- Zn3PtSc3Si2 (space group #189): DFT-r2SCAN wavelength of the dip in reflectivity 510 nm, reflectivity at the dip 45 %